DFT-r2SCAN gives SrInClBr$_2$ (space group P2$_1$/m) (biaxially strained by +2.4% in the (001) plane) a lattice constant a of 7.907 Å, a lattice constant b of 4.827 Å, a lattice constant c of 9.248 Å, a density of 3.745 g/cm³, a mean distance to the nearest neighbour of 3.045 Å and a shortest distance from Sr to its first shell of neighbours of 2.957 Å.
DFT-PBEsol gives intermetallic Pb$_7$Sn$_3$ (space group C2/m) (biaxially strained by +1% in the (001) plane) a lattice constant a of 17.58 Å, a lattice constant b of 4.994 Å, a lattice constant c of 6.847 Å, a density of 10.23 g/cm³, a mean distance to the nearest neighbour of 3.393 Å and a shortest distance from Pb to its first shell of neighbours of 3.373 Å.
rVV10 gives TaO2At (space group Cmcm) a lattice constant a of 3.891 Å, a lattice constant b of 21.62 Å, a lattice constant c of 3.870 Å, a density of 8.628 g/cm³ and a mean distance to the nearest neighbour of 2.264 Å.
DFT-r2SCAN gives InAl2NAs2 (space group P3m1) (-0.5% biaxial strain in the (0001) plane) a lattice constant a of 3.839 Å, a lattice constant c of 9.393 Å, a density of 4.606 g/cm³, a mean distance to the nearest neighbour of 2.205 Å, a shortest distance from In to its first shell of neighbours of 2.304 Å and a longest distance from In to its first shell of neighbours of 2.304 Å.
DFT-r2SCAN predicts that Al4CN2O (space group I-42m) (at 12 GPa) has a lattice constant a of 4.301 Å, a lattice constant c of 8.804 Å, a density of 3.344 g/cm³, a mean distance to the nearest neighbour of 1.871 Å, a shortest distance from O to its first shell of neighbours of 1.913 Å and a longest distance from O to its first shell of neighbours of 1.913 Å.
DFT-r2SCAN gives Al$_3$P$_2$As (space group I$\bar{4}$m2) a lattice constant a of 3.917 Å, a lattice constant c of 16.61 Å, a density of 2.838 g/cm³, a mean distance to the nearest neighbour of 2.389 Å, a shortest distance from As to its first shell of neighbours of 2.436 Å and a longest distance from As to its first shell of neighbours of 2.436 Å.
r2SCAN+D3(BJ) gives 3R-tantalum disulphide (biaxially strained by +1% in the (0001) plane) a lattice constant a of 3.352 Å, a lattice constant c of 18.27 Å, a density of 6.866 g/cm³, a mean distance to the nearest neighbour of 2.474 Å, a shortest distance from S to its first shell of neighbours of 2.473 Å and a longest distance from S to its first shell of neighbours of 2.476 Å. Experimentally, unstrained TaS2 (2s, P63/mmc) has a density of 6.93 g/cm³ (x-ray). Experimentally, unstrained TaS2 (3R, R3m) has a = 3.32, c = 17.9 Å.
DFT-HSE06 gives Zn2STe (space group R3m) a lattice constant a of 4.098 Å, a lattice constant c of 40.16 Å, a density of 4.955 g/cm³, a mean distance to the nearest neighbour of 2.449 Å, a shortest distance from S to its first shell of neighbours of 2.338 Å and a longest distance from S to its first shell of neighbours of 2.457 Å.